Calculated properties

formula	symmetry	theory	remark	result
Ni2Pd3Au	Amm2, No. 38	DFT (r2SCAN)	the magnetic order is undecided	largest atomic magnetic moment 1.02 μB; spontaneous magnetization 0.36 T; Fermi-level spin polarization magnitude 73 %; energy advantage of parallel spin alignment over the best alternative arrangement 10 meV per magnetic atom
TiRu2O6	P21/c, No. 14	DFT (r2SCAN)	-	largest atomic magnetic moment 0.92 μB; spontaneous magnetization 0.00 T; Fermi-level spin polarization magnitude 0.00 %; energy advantage of parallel spin alignment over the best alternative arrangement -97 meV per magnetic atom
BaGeO2	P-1	hybrid DFT (HSE06)	-	enthalpy of formation -2.2 eV atom⁻¹
Ag5Au3Si2	Pmma, No. 51	DFT (r2SCAN)	-	volumetric mass density 10.96 g/cm³; E_coh 3.43 eV atom⁻¹
AcMnN2	P1, No. 1	DFT (r2SCAN)	-	shear elastic modulus 62 GPa; modulus of elasticity 158 GPa
CaMgNb2O6	P42/nmc, No. 137	DFT (r2SCAN)	-	average volume per atom 12 Å³/atom
Rb2Sr2Au3Bi	R-3m, No. 166	r²SCAN+rVV10	-	bulk modulus B 31 GPa
NaGaS2	I-42d	r²SCANh	-	enthalpy of formation -1.2 eV atom⁻¹